Relaxed structures from a DFT study of these cases:
- the reaction La(tfac)* + Cl* + Htfac(g) → La(tfac)2* + HCl(g) (tfac = trifluoroacetylacetonate) at a top La atom (originally bonded to 8 Cl) on LaCl3(10-10)
- the reaction La(tfac)2* + Cl* → La vacancy + LaCl(tfac)2(g) (tfac = trifluoroacetylacetonate) at a top La atom (originally bonded to 8 Cl) on LaCl3(10-10)
- the reaction La* + 3 Cl* → La vacancy + LaCl3(g) at a top La atom (originally bonded to 8 Cl) on LaCl3(10-10)
- the reaction La* + 3 Cl* + 2 Htfac(g) → La vacancy + LaCl(tfac)2(g) + 2 HCl(g) (tfac = trifluoroacetylacetonate) at a top La atom (originally bonded to 8 Cl) on LaCl3(10-10)
- the etch reaction LaCl3(s) + 2 Htfac(g) → LaCl(tfac)2(g) + 2 HCl(g) (tfac = trifluoroacetylacetonate) of bulk LaCl3 (P63/m)
- a top La atom (originally bonded to 8 Cl) carrying 1 tfac (the surface has 1 Cl fewer; tfac = trifluoroacetylacetonate) on LaCl3(10-10)
- a top La atom (originally bonded to 8 Cl) carrying 2 tfac (the surface has 2 Cl fewer; tfac = trifluoroacetylacetonate) on LaCl3(10-10)

They can include metastable forms and reference structures, such as a clean host or a free molecule. Learned potentials proposed many of the starting structures, and made any amorphous part.

A slab (C10Cl70F6H8La24O4), relaxed in r2SCAN+rVV10 with the first 24 atoms held:
122
Lattice="14.9225 0 0 7.4612 13.1115 0 0 0 32.5" pbc="T T F"
Cl 4.605 1.092 6.001
Cl 12.065 1.092 6
Cl 4.604 5.463 6
Cl 12.065 5.463 6
Cl 12.065 9.834 6
Cl 19.526 9.833 6.001
Cl 1.692 1.092 7.381
Cl 9.152 1.092 7.381
Cl 9.153 5.463 7.381
Cl 16.614 5.463 7.381
Cl 9.153 9.833 7.381
Cl 16.614 9.833 7.381
La 3.735 3.277 7.649
La 11.196 3.277 7.649
La 11.196 7.648 7.649
La 18.657 7.647 7.649
La 11.196 12.018 7.649
La 18.657 12.018 7.649
Cl 6.613 3.278 7.957
Cl 14.074 3.277 7.956
Cl 6.613 7.648 7.957
Cl 14.074 7.648 7.956
Cl 14.074 12.018 7.957
Cl 21.535 12.018 7.956
Cl 4.499 1.087 9.484
Cl 11.957 1.093 9.481
Cl 4.497 5.46 9.484
Cl 11.958 5.467 9.486
Cl 11.962 9.835 9.486
Cl 19.419 9.834 9.482
La 7.431 1.086 9.769
La 14.887 1.091 9.769
La 7.426 5.463 9.764
La 14.889 5.465 9.768
La 7.425 9.837 9.772
La 14.893 9.835 9.775
Cl 1.935 3.275 9.968
Cl 9.395 3.276 9.969
Cl 16.86 7.649 9.971
Cl 9.393 7.651 9.97
Cl 9.394 12.018 9.971
Cl 16.862 12.019 9.971
Cl 6.283 3.263 11.374
Cl 13.743 3.278 11.373
Cl 6.274 7.65 11.377
Cl 13.76 7.659 11.391
Cl 13.766 12.018 11.398
Cl 21.194 12.022 11.387
Cl 1.159 1.089 12.469
Cl 8.642 1.092 12.482
Cl 8.628 5.462 12.46
Cl 16.09 5.455 12.463
Cl 8.614 9.84 12.473
Cl 16.111 9.837 12.484
Cl 5.518 5.432 13.847
Cl 12.971 5.472 13.844
Cl 5.544 1.075 13.902
Cl 12.978 1.13 13.891
Cl 13.001 9.848 13.897
Cl 20.441 9.83 13.908
La 7.481 3.273 14.061
La 14.938 3.278 14.075
La 7.453 7.65 14.074
La 14.979 7.652 14.096
La 7.456 12.028 14.094
La 14.996 12.012 14.109
Cl 2.957 3.255 14.35
Cl 10.408 7.658 14.346
Cl 10.412 3.269 14.377
Cl 17.875 7.631 14.373
Cl 10.406 12.022 14.367
Cl 17.884 12.035 14.411
Cl 0.829 1.116 15.903
Cl 15.736 5.428 15.876
Cl 8.308 5.452 15.865
Cl 8.292 9.825 15.905
Cl 15.773 9.838 15.944
Cl 8.323 1.132 15.956
La 11.172 5.456 16.116
La 3.698 1.097 16.193
La 3.703 5.456 16.18
La 11.168 9.84 16.177
La 11.208 1.095 16.271
La 18.703 9.839 16.316
Cl 5.776 3.273 16.482
Cl 13.176 3.349 16.511
Cl 5.773 7.544 16.462
Cl 13.21 7.637 16.455
Cl 13.23 12.027 16.492
Cl 20.697 12.084 16.46
O 10.336 3.402 17.543
O 17.777 11.872 17.497
Cl 17.689 7.495 17.837
Cl 10.321 7.63 17.837
Cl 10.312 12.01 17.848
Cl 2.855 3.248 17.857
H 15.307 12.337 18.436
O 19.61 9.954 18.486
O 11.71 1.107 18.567
H 7.988 4.222 18.554
H 8.872 0.607 18.732
C 17.336 11.827 18.705
C 9.956 3.499 18.768
H 9.159 5.502 18.762
C 16.157 12.684 19.032
C 8.895 4.498 19.101
C 11.366 1.66 19.642
C 19.046 10.272 19.562
C 17.898 11.046 19.722
C 10.481 2.717 19.808
H 15.902 12.654 20.089
H 8.68 4.529 20.166
F 12.813 0.073 20.672
H 17.493 11.148 20.716
H 10.192 2.97 20.819
F 4.908 8.391 20.752
C 19.762 9.728 20.809
C 11.951 1.047 20.932
F 6.088 10.205 20.86
F 10.955 0.539 21.691
F 12.573 1.983 21.664
F 19.144 10.059 21.952

A slab (C10Cl70F6H8La24O4), relaxed in r2SCAN+rVV10 with the first 24 atoms held:
122
Lattice="14.9225 0 0 7.4612 13.1115 0 0 0 32.5" pbc="T T F"
Cl 4.605 1.092 6.001
Cl 12.065 1.092 6
Cl 4.604 5.463 6
Cl 12.065 5.463 6
Cl 12.065 9.834 6
Cl 19.526 9.833 6.001
Cl 1.692 1.092 7.381
Cl 9.152 1.092 7.381
Cl 9.153 5.463 7.381
Cl 16.614 5.463 7.381
Cl 9.153 9.833 7.381
Cl 16.614 9.833 7.381
La 3.735 3.277 7.649
La 11.196 3.277 7.649
La 11.196 7.648 7.649
La 18.657 7.647 7.649
La 11.196 12.018 7.649
La 18.657 12.018 7.649
Cl 6.613 3.278 7.957
Cl 14.074 3.277 7.956
Cl 6.613 7.648 7.957
Cl 14.074 7.648 7.956
Cl 14.074 12.018 7.957
Cl 21.535 12.018 7.956
Cl 4.501 1.091 9.485
Cl 11.954 1.091 9.481
Cl 4.501 5.459 9.485
Cl 11.956 5.467 9.481
Cl 11.959 9.837 9.486
Cl 19.417 9.829 9.482
La 7.435 1.094 9.77
La 14.883 1.094 9.767
La 7.431 5.462 9.774
La 14.887 5.464 9.77
La 7.425 9.831 9.768
La 14.89 9.831 9.768
Cl 1.931 3.277 9.969
Cl 9.4 3.279 9.971
Cl 9.396 7.646 9.974
Cl 16.858 7.646 9.97
Cl 9.391 12.021 9.972
Cl 16.86 12.019 9.975
Cl 6.298 3.27 11.384
Cl 13.723 3.285 11.371
Cl 6.284 7.64 11.385
Cl 13.748 7.655 11.382
Cl 13.763 12.029 11.387
Cl 21.186 12.009 11.373
Cl 1.133 1.106 12.462
Cl 8.658 1.11 12.497
Cl 8.643 5.453 12.494
Cl 16.068 5.452 12.47
Cl 8.608 9.837 12.466
Cl 16.093 9.821 12.47
Cl 12.945 1.094 13.835
Cl 5.54 1.095 13.887
Cl 5.516 5.432 13.86
Cl 12.952 5.491 13.864
Cl 20.434 9.813 13.914
Cl 12.994 9.855 13.87
La 7.482 3.284 14.098
La 14.876 3.285 14.091
La 7.458 7.646 14.096
La 14.954 7.646 14.093
La 7.454 12.024 14.063
La 14.977 12.01 14.077
Cl 2.923 3.264 14.341
Cl 17.881 11.945 14.35
Cl 10.396 12.058 14.326
Cl 17.854 7.617 14.378
Cl 10.394 7.705 14.356
Cl 10.366 3.281 14.572
Cl 0.796 1.113 15.883
Cl 8.316 1.072 15.946
Cl 15.7 5.42 15.888
Cl 8.291 5.487 15.934
Cl 15.764 9.849 15.938
Cl 8.272 9.862 15.886
La 11.208 0.929 16.185
La 3.679 1.117 16.169
La 3.682 5.434 16.173
La 11.174 5.588 16.225
La 11.156 9.906 16.153
La 18.689 9.79 16.322
Cl 5.757 3.262 16.487
Cl 13.093 3.289 16.501
Cl 5.746 7.546 16.477
Cl 13.217 7.706 16.479
Cl 13.206 12.044 16.464
Cl 20.702 12.048 16.477
O 17.797 11.876 17.483
Cl 17.653 7.46 17.841
Cl 10.286 12.069 17.835
Cl 2.825 3.249 17.852
Cl 10.302 7.851 17.863
O 10.481 4.462 18.152
H 15.239 12.326 18.247
O 11.119 1.651 18.369
O 19.584 9.932 18.507
C 17.223 11.715 18.626
H 8.823 0.515 18.775
C 16.046 12.575 18.943
C 10.27 4.325 19.393
H 8.719 5.767 19.513
C 18.843 10.077 19.51
C 11.172 2.019 19.578
C 17.646 10.787 19.587
F 12.447 0.048 19.929
H 15.7 12.435 19.963
C 10.722 3.202 20.124
C 9.554 5.416 20.12
H 10.224 6.272 20.237
H 17.104 10.755 20.519
C 11.719 0.966 20.562
F 5.074 8.286 20.553
C 19.398 9.45 20.801
H 9.208 5.096 21.099
F 10.696 0.334 21.179
H 10.698 3.27 21.203
F 20.309 10.281 21.338
F 12.475 1.521 21.516
F 18.445 9.24 21.722

A slab (C10Cl70F6H8La24O4), relaxed in r2SCAN+rVV10 with the first 24 atoms held:
122
Lattice="14.9225 0 0 7.4612 13.1115 0 0 0 32.5" pbc="T T F"
Cl 4.605 1.092 6.001
Cl 12.065 1.092 6
Cl 4.604 5.463 6
Cl 12.065 5.463 6
Cl 12.065 9.834 6
Cl 19.526 9.833 6.001
Cl 1.692 1.092 7.381
Cl 9.152 1.092 7.381
Cl 9.153 5.463 7.381
Cl 16.614 5.463 7.381
Cl 9.153 9.833 7.381
Cl 16.614 9.833 7.381
La 3.735 3.277 7.649
La 11.196 3.277 7.649
La 11.196 7.648 7.649
La 18.657 7.647 7.649
La 11.196 12.018 7.649
La 18.657 12.018 7.649
Cl 6.613 3.278 7.957
Cl 14.074 3.277 7.956
Cl 6.613 7.648 7.957
Cl 14.074 7.648 7.956
Cl 14.074 12.018 7.957
Cl 21.535 12.018 7.956
Cl 4.498 1.087 9.484
Cl 11.956 1.094 9.481
Cl 4.497 5.46 9.484
Cl 11.959 5.468 9.487
Cl 11.961 9.834 9.485
Cl 19.419 9.833 9.482
La 7.431 1.087 9.768
La 14.885 1.09 9.77
La 7.427 5.463 9.765
La 14.89 5.465 9.768
La 7.423 9.836 9.774
La 14.895 9.836 9.773
Cl 1.933 3.274 9.97
Cl 9.396 3.278 9.969
Cl 16.862 7.649 9.97
Cl 9.392 7.65 9.973
Cl 9.391 12.017 9.974
Cl 16.863 12.018 9.969
Cl 6.284 3.265 11.372
Cl 13.739 3.277 11.374
Cl 6.273 7.646 11.38
Cl 13.765 7.663 11.387
Cl 13.763 12.015 11.391
Cl 21.186 12.023 11.389
Cl 1.146 1.087 12.474
Cl 8.643 1.088 12.472
Cl 8.628 5.46 12.47
Cl 16.093 5.459 12.463
Cl 8.601 9.838 12.479
Cl 16.119 9.844 12.486
Cl 5.516 5.429 13.849
Cl 12.97 5.485 13.824
Cl 5.523 1.078 13.883
Cl 12.961 1.133 13.919
Cl 12.996 9.84 13.886
Cl 20.432 9.822 13.919
La 7.476 3.266 14.061
La 14.931 3.28 14.074
La 7.45 7.644 14.081
La 14.985 7.659 14.092
La 7.438 12.028 14.101
La 14.982 12.012 14.104
Cl 10.402 7.662 14.34
Cl 2.948 3.254 14.35
Cl 10.41 3.269 14.39
Cl 17.879 7.635 14.388
Cl 10.39 12.019 14.365
Cl 17.872 12.034 14.471
Cl 0.824 1.116 15.907
Cl 8.289 1.121 15.9
Cl 8.315 5.439 15.894
Cl 15.741 5.441 15.873
Cl 8.287 9.819 15.911
Cl 15.77 9.837 15.953
La 11.184 5.471 16.091
La 3.698 1.091 16.188
La 3.7 5.445 16.177
La 11.168 9.849 16.17
La 11.181 1.121 16.321
La 18.698 9.833 16.334
Cl 13.208 7.638 16.448
Cl 5.761 3.27 16.479
Cl 13.195 3.387 16.49
Cl 5.772 7.53 16.464
Cl 13.202 12.021 16.469
Cl 20.69 12.074 16.464
O 10.408 3.352 17.562
O 17.834 11.88 17.6
Cl 10.325 7.635 17.838
Cl 2.842 3.246 17.861
Cl 17.709 7.492 17.866
Cl 10.295 12.007 17.854
O 12.018 1.171 18.521
O 19.686 9.915 18.475
F 9.176 0.929 18.697
H 9.207 5.425 18.711
C 10.295 3.565 18.824
C 17.658 11.91 18.873
F 15.338 12.319 18.902
H 8.255 3.997 19.038
C 9.207 4.487 19.269
C 16.508 12.827 19.297
C 11.937 1.871 19.561
C 19.449 10.391 19.609
C 11.114 2.965 19.793
C 18.349 11.259 19.863
H 9.253 4.699 20.334
F 13.678 0.469 20.375
H 5.787 9.014 20.624
H 6.354 10.68 20.602
F 16.443 13.052 20.612
C 20.388 10.05 20.718
C 12.779 1.373 20.752
H 11.054 3.338 20.805
H 18.104 11.49 20.888
F 13.42 2.383 21.358
F 11.975 0.798 21.674
H 19.959 10.24 21.699

A slab (C10Cl70F6H8La24O4), relaxed in r2SCAN+rVV10 with the first 24 atoms held:
122
Lattice="14.9225 0 0 7.4612 13.1115 0 0 0 32.5" pbc="T T F"
Cl 4.605 1.092 6.001
Cl 12.065 1.092 6
Cl 4.604 5.463 6
Cl 12.065 5.463 6
Cl 12.065 9.834 6
Cl 19.526 9.833 6.001
Cl 1.692 1.092 7.381
Cl 9.152 1.092 7.381
Cl 9.153 5.463 7.381
Cl 16.614 5.463 7.381
Cl 9.153 9.833 7.381
Cl 16.614 9.833 7.381
La 3.735 3.277 7.649
La 11.196 3.277 7.649
La 11.196 7.648 7.649
La 18.657 7.647 7.649
La 11.196 12.018 7.649
La 18.657 12.018 7.649
Cl 6.613 3.278 7.957
Cl 14.074 3.277 7.956
Cl 6.613 7.648 7.957
Cl 14.074 7.648 7.956
Cl 14.074 12.018 7.957
Cl 21.535 12.018 7.956
Cl 4.502 1.091 9.486
Cl 11.954 1.094 9.479
Cl 4.5 5.457 9.484
Cl 11.957 5.468 9.482
Cl 11.96 9.838 9.488
Cl 19.418 9.828 9.485
La 7.437 1.094 9.773
La 14.881 1.099 9.768
La 7.434 5.456 9.772
La 14.885 5.461 9.769
La 7.423 9.832 9.765
La 14.893 9.834 9.769
Cl 1.93 3.278 9.97
Cl 9.404 3.28 9.969
Cl 9.396 7.645 9.971
Cl 16.857 7.642 9.971
Cl 9.387 12.025 9.973
Cl 16.863 12.018 9.971
Cl 6.308 3.268 11.388
Cl 13.719 3.285 11.381
Cl 6.288 7.625 11.375
Cl 13.75 7.654 11.385
Cl 13.773 12.029 11.388
Cl 21.175 12.027 11.375
Cl 1.12 1.12 12.471
Cl 8.673 1.109 12.488
Cl 8.65 5.447 12.497
Cl 16.059 5.442 12.473
Cl 8.614 9.835 12.45
Cl 16.112 9.822 12.466
Cl 5.546 1.095 13.885
Cl 12.944 1.139 13.927
Cl 5.541 5.416 13.873
Cl 12.942 5.49 13.867
Cl 20.434 9.778 13.854
Cl 13.005 9.861 13.86
La 7.511 3.265 14.111
La 14.878 3.286 14.111
La 7.461 7.64 14.079
La 14.971 7.652 14.082
La 7.437 12.023 14.05
La 15.002 12.015 14.083
Cl 2.924 3.269 14.345
Cl 10.419 7.686 14.32
Cl 10.39 12.081 14.315
Cl 17.868 7.597 14.36
Cl 17.892 11.972 14.387
Cl 10.389 3.299 14.566
Cl 8.294 9.848 15.843
Cl 8.306 1.048 15.924
Cl 0.783 1.13 15.907
Cl 15.711 5.428 15.886
Cl 15.768 9.83 15.927
Cl 8.328 5.481 15.972
La 11.168 9.931 16.124
La 3.685 1.125 16.164
La 3.698 5.438 16.182
La 11.173 5.62 16.159
La 11.217 0.95 16.345
La 18.703 9.787 16.275
Cl 20.727 11.943 16.397
Cl 5.765 3.261 16.494
Cl 5.763 7.545 16.459
Cl 13.214 7.689 16.458
Cl 13.215 12.045 16.474
Cl 13.052 3.424 16.624
O 17.778 11.824 17.5
Cl 17.666 7.471 17.832
Cl 10.296 7.892 17.8
Cl 10.279 12.077 17.824
O 10.287 2.612 17.855
Cl 2.831 3.252 17.86
H 15.332 12.409 18.408
O 12.132 0.691 18.524
O 19.585 9.897 18.48
F 10.33 5.193 18.738
C 17.325 11.779 18.703
H 8.967 0.607 18.771
C 16.185 12.686 19.033
C 10.469 2.896 19.08
F 8.457 4.16 19.15
C 9.741 4.173 19.477
C 18.972 10.148 19.543
C 12.123 1.199 19.672
C 17.839 10.947 19.705
C 11.267 2.278 20.016
H 15.902 12.634 20.082
H 14.039 1.211 20.544
H 20.755 12.73 20.487
F 5.093 8.279 20.557
C 13.095 0.671 20.676
H 17.393 11.002 20.685
F 9.859 4.522 20.751
C 19.615 9.525 20.795
H 11.298 2.676 21.019
F 20.696 10.249 21.15
H 12.76 0.828 21.7
F 18.782 9.503 21.849

A molecule (C10ClF6H8LaO4), relaxed in r2SCAN+rVV10:
30
C10ClF6H8LaO4
La -1.471 -0.231 -0.81
Cl -3.748 -0.583 -2.068
O -1.133 1.932 0.125
C -1.093 2.41 1.297
C -0.77 3.911 1.323
F 0.422 4.134 0.748
F -0.725 4.421 2.563
F -1.693 4.595 0.633
C -1.3 1.748 2.495
C -1.619 0.375 2.569
C -1.875 -0.255 3.902
O -1.717 -0.373 1.553
H -1.23 2.312 3.412
H -1.665 0.415 4.731
H -1.275 -1.162 3.99
H -2.922 -0.566 3.946
O -0.012 -2.112 -0.754
C 1.091 -2.412 -1.298
C 1.632 -3.778 -0.85
F 1.81 -3.786 0.48
F 2.803 -4.096 -1.419
F 0.754 -4.744 -1.152
C 1.82 -1.67 -2.212
C 1.395 -0.413 -2.694
C 2.222 0.31 -3.71
O 0.328 0.154 -2.316
H 2.746 -2.079 -2.583
H 3.138 -0.218 -3.961
H 2.46 1.305 -3.33
H 1.624 0.454 -4.612
